Calculated properties

| Crystal | Space group | Case | Functional | Remark | Result |
|---|---|---|---|---|---|
| B2 CaCd | Pm-3m | r2SCAN structure | PBEsol + Boltzmann transport with a constant mean free path | the same calculation in r2SCAN missed its lab check | ordinary R<sub>H</sub> at 295 K (low-field limit, negative if electron-like) 0.557 ×10⁻¹⁰ m³/C |
| rhodium phosphide Rh<sub>3</sub>P<sub>2</sub> | P-4m2, no. 115 | DFT-r2SCAN optimised crystal structure | r²SCAN + spin-orbit coupling + Boltzmann transport with a constant mean free path | the same calculation in r2SCAN missed its lab check; the lattice has imaginary phonons at 295 K in one or more functionals | initial slope dρ_H/dB of the ordinary Hall resistivity for B ∥ a at 295 K (negative if electron-like) 1.24 ×10⁻¹⁰ m³/C; weak-field ordinary Hall constant at 295 K for a c-axis field (positive if hole-like) -0.339 ×10⁻¹⁰ m³/C; ordinary Hall effect (OHE) coefficient averaged over orientations at 295 K (weak field, negative for electrons) 0.712 ×10⁻¹⁰ m³/C |
| strontium nickel germanide SrNiGe | Pnma, no. 62 | r2SCAN cell and atomic positions, with c > a > b | PBEsol + Boltzmann transport with a constant relaxation time | the same calculation in r2SCAN missed its lab check on Hall coefficients for a constant mean free path; so anisotropic that a polycrystal's value can lie far from the mean | initial slope dρ_H/dB of the ordinary Hall resistivity for B ∥ a at 295 K (negative if electron-like) 0.442 ×10⁻¹⁰ m³/C; ordinary R<sub>H</sub> at 295 K (H ∥ b, low-field limit, negative if electron-like) -2.01 ×10⁻¹⁰ m³/C; weak-field ordinary Hall constant at 295 K for a c-axis field (positive if hole-like) -2.74 ×10⁻¹⁰ m³/C; ordinary Hall effect (OHE) coefficient averaged over orientations at 295 K (weak field, negative for electrons) -1.44 ×10⁻¹⁰ m³/C |
| B2 YMg | - | - | r²SCAN + Boltzmann transport with electron-phonon scattering | this method missed its lab check on Hall coefficients for a constant mean free path; may not be converged | ordinary R<sub>H</sub> at 295 K (low-field limit, negative if electron-like) -0.092 ×10⁻¹⁰ m³/C; Hall mobility limited by electron-phonon scattering at T = 295 K 0.30 cm² V⁻¹ s⁻¹ |
| L12 YTl<sub>3</sub> | - | DFT-r2SCAN optimised crystal structure | r²SCAN + spin-orbit coupling + Boltzmann transport with a constant relaxation time | the same calculation in r2SCAN missed its lab check on Hall coefficients for a constant mean free path; the mean Hall coefficient's sign depends on the scattering that is assumed | ordinary R<sub>H</sub> at 295 K (low-field limit, negative if electron-like) -3.77 ×10⁻¹⁰ m³/C |
| lutetium palladium silicide LuPd<sub>2</sub>Si | Pnma, no. 62 | DFT structure at the r2SCAN level, a axis longest and c shortest | r²SCAN + spin-orbit coupling + Boltzmann transport with a constant mean free path | the same calculation in r2SCAN missed its lab check; so anisotropic that a polycrystal's value can lie far from the mean | initial slope dρ_H/dB of the ordinary Hall resistivity for B ∥ a at 295 K (negative if electron-like) -2.70 ×10⁻¹⁰ m³/C; ordinary R<sub>H</sub> at 295 K (H ∥ b, low-field limit, negative if electron-like) -4.32 ×10⁻¹⁰ m³/C; weak-field ordinary Hall constant at 295 K for a c-axis field (positive if hole-like) -7.29 ×10⁻¹⁰ m³/C; ordinary Hall effect (OHE) coefficient averaged over orientations at 295 K (weak field, negative for electrons) -4.77 ×10⁻¹⁰ m³/C |
| calcium nickel boride Ca<sub>3</sub>Ni<sub>7</sub>B<sub>2</sub> | R-3m, no. 166 | DFT-r2SCAN optimised crystal structure | r²SCAN + Boltzmann transport with a constant relaxation time | this method missed its lab check on Hall coefficients for a constant mean free path; so anisotropic that a polycrystal's value can lie far from the mean | initial slope dρ_H/dB of the ordinary Hall resistivity for B ∥ a at 295 K (negative if electron-like) -10.2 ×10⁻¹⁰ m³/C; weak-field ordinary Hall constant at 295 K for a c-axis field (positive if hole-like) 5.72 ×10⁻¹⁰ m³/C; ordinary Hall effect (OHE) coefficient averaged over orientations at 295 K (weak field, negative for electrons) -4.88 ×10⁻¹⁰ m³/C |
| intermetallic Pd<sub>3</sub>Ga<sub>7</sub> | Im-3m, no. 229 | DFT-r2SCAN optimised crystal structure | r²SCAN + Boltzmann transport with a constant relaxation time | this method missed its lab check on Hall coefficients for a constant mean free path; the mean Hall coefficient's sign depends on the scattering that is assumed | ordinary R<sub>H</sub> at 295 K (low-field limit, negative if electron-like) -0.715 ×10⁻¹⁰ m³/C |
| ScHCl | R-3m | r2SCAN structure | PBEsol + Boltzmann transport with a constant mean free path | the same calculation in r2SCAN missed its lab check; without dispersion, so weakly bound layers or chains may lie too far apart; a component's sign depends on the scattering that is assumed; so anisotropic that a polycrystal's value can lie far from the mean; numerically unsure, as it hardly conducts in one direction | initial slope dρ_H/dB of the ordinary Hall resistivity for B ∥ a at 295 K (negative if electron-like) -60.1 ×10⁻¹⁰ m³/C; weak-field ordinary Hall constant at 295 K for a c-axis field (positive if hole-like) -18.8 ×10⁻¹⁰ m³/C; ordinary Hall effect (OHE) coefficient averaged over orientations at 295 K (weak field, negative for electrons) -46.3 ×10⁻¹⁰ m³/C |
| scandium aluminum germanide ScAlGe | Cmcm, no. 63 | structure optimized with r2SCAN, axes chosen so that b > c > a | r²SCAN + spin-orbit coupling + Boltzmann transport with a constant relaxation time | the same calculation in r2SCAN missed its lab check on Hall coefficients for a constant mean free path; a component's sign depends on the scattering that is assumed | initial slope dρ_H/dB of the ordinary Hall resistivity for B ∥ a at 295 K (negative if electron-like) -0.515 ×10⁻¹⁰ m³/C; ordinary R<sub>H</sub> at 295 K (H ∥ b, low-field limit, negative if electron-like) -3.12 ×10⁻¹⁰ m³/C; weak-field ordinary Hall constant at 295 K for a c-axis field (positive if hole-like) 5.87 ×10⁻¹⁰ m³/C; ordinary Hall effect (OHE) coefficient averaged over orientations at 295 K (weak field, negative for electrons) 0.745 ×10⁻¹⁰ m³/C |
| intermetallic Y<sub>2</sub>Au<sub>2</sub>Sn | P4<sub>2</sub>/mnm, no. 136 | DFT-r2SCAN optimised crystal structure | r²SCAN + spin-orbit coupling + Boltzmann transport with a constant relaxation time | the same calculation in r2SCAN missed its lab check on Hall coefficients for a constant mean free path; so anisotropic that a polycrystal's value can lie far from the mean | initial slope dρ_H/dB of the ordinary Hall resistivity for B ∥ a at 295 K (negative if electron-like) -4.15 ×10⁻¹⁰ m³/C; weak-field ordinary Hall constant at 295 K for a c-axis field (positive if hole-like) 5.75 ×10⁻¹⁰ m³/C; ordinary Hall effect (OHE) coefficient averaged over orientations at 295 K (weak field, negative for electrons) -0.848 ×10⁻¹⁰ m³/C |
| ScGe | Cmcm | r2SCAN structure, axes c < a < b | r²SCAN + Boltzmann transport with a constant mean free path | this method missed its lab check; so anisotropic that a polycrystal's value can lie far from the mean | initial slope dρ_H/dB of the ordinary Hall resistivity for B ∥ a at 295 K (negative if electron-like) -0.617 ×10⁻¹⁰ m³/C; ordinary R<sub>H</sub> at 295 K (H ∥ b, low-field limit, negative if electron-like) 1.86 ×10⁻¹⁰ m³/C; weak-field ordinary Hall constant at 295 K for a c-axis field (positive if hole-like) 6.59 ×10⁻¹⁰ m³/C; ordinary Hall effect (OHE) coefficient averaged over orientations at 295 K (weak field, negative for electrons) 2.61 ×10⁻¹⁰ m³/C |
| 1H-CaAlSi | P-6m2, no. 187 | DFT-r2SCAN optimised crystal structure | r²SCAN + Boltzmann transport with a constant relaxation time | this method missed its lab check on Hall coefficients for a constant mean free path; the mean Hall coefficient's sign depends on the scattering that is assumed | initial slope dρ_H/dB of the ordinary Hall resistivity for B ∥ a at 295 K (negative if electron-like) 0.699 ×10⁻¹⁰ m³/C; weak-field ordinary Hall constant at 295 K for a c-axis field (positive if hole-like) 0.018 ×10⁻¹⁰ m³/C; ordinary Hall effect (OHE) coefficient averaged over orientations at 295 K (weak field, negative for electrons) 0.472 ×10⁻¹⁰ m³/C |
| intermetallic RhSn<sub>2</sub> | Cmce, no. 64 | relaxed using the r2SCAN functional, b the shortest axis and a the longest | HSE06 + Boltzmann transport with a constant mean free path | the same calculation in r2SCAN missed its lab check; so anisotropic that a polycrystal's value can lie far from the mean | initial slope dρ_H/dB of the ordinary Hall resistivity for B ∥ a at 295 K (negative if electron-like) -1.21 ×10⁻¹⁰ m³/C; ordinary R<sub>H</sub> at 295 K (H ∥ b, low-field limit, negative if electron-like) 12.6 ×10⁻¹⁰ m³/C; weak-field ordinary Hall constant at 295 K for a c-axis field (positive if hole-like) 9.09 ×10⁻¹⁰ m³/C; ordinary Hall effect (OHE) coefficient averaged over orientations at 295 K (weak field, negative for electrons) 6.83 ×10⁻¹⁰ m³/C |
| yttrium gold germanide YAuGe | P6<sub>3</sub>mc, no. 186 | DFT-r2SCAN optimised crystal structure | LAK + Boltzmann transport with a constant mean free path | the same calculation in r2SCAN missed its lab check; the mean Hall coefficient's sign depends on the scattering that is assumed; so anisotropic that a polycrystal's value can lie far from the mean | initial slope dρ_H/dB of the ordinary Hall resistivity for B ∥ a at 295 K (negative if electron-like) -31.4 ×10⁻¹⁰ m³/C; weak-field ordinary Hall constant at 295 K for a c-axis field (positive if hole-like) 10.3 ×10⁻¹⁰ m³/C; ordinary Hall effect (OHE) coefficient averaged over orientations at 295 K (weak field, negative for electrons) -17.5 ×10⁻¹⁰ m³/C |
| rhodium molybdenum oxide Rh<sub>2</sub>MoO<sub>6</sub> | P4<sub>2</sub>/mnm, no. 136 | DFT-r2SCAN optimised crystal structure | r²SCAN + spin-orbit coupling + Boltzmann transport with a constant mean free path | the same calculation in r2SCAN missed its lab check; it has a gap, or nearly one, in some functional, so may be no metal; the mean Hall coefficient's sign depends on the scattering that is assumed | initial slope dρ_H/dB of the ordinary Hall resistivity for B ∥ a at 295 K (negative if electron-like) 16.8 ×10⁻¹⁰ m³/C; weak-field ordinary Hall constant at 295 K for a c-axis field (positive if hole-like) -3.27 ×10⁻¹⁰ m³/C; ordinary Hall effect (OHE) coefficient averaged over orientations at 295 K (weak field, negative for electrons) 10.1 ×10⁻¹⁰ m³/C |